Within rev-vdW-DF2, the reaction Mo(Cp)* → Mo* + (Cp)* on Mo/Si-terminated tetragonal MoSi2(110) (remark: DFT didn't follow the whole path) is found to have a length of the breaking Mo-C bond in the transition state of 3.19 Å, a magnitude of the imaginary vibrational wavenumber at the saddle point, slab kept rigid of 37 cm⁻¹, a q_Bader(ads) at the TS of -1.08 e and a ZPE correction to the forward barrier of -0.11 eV.